Within PBEsol+SOC, BaYMn<sub>4</sub>P<sub>4</sub> (space group #123) (at 4.5 GPa) is found to have a net moment of 0.53 μB/atom.